crystal, space group, system, functional, mean separation ⟨d⟩ between rubidium and its 6 closest neighbors [Å]
orthorhombic ordered Rb0.5K0.5O, "Aem2, orthorhombic", 1 + 1 superlattice, DFT-r2SCAN, 2.824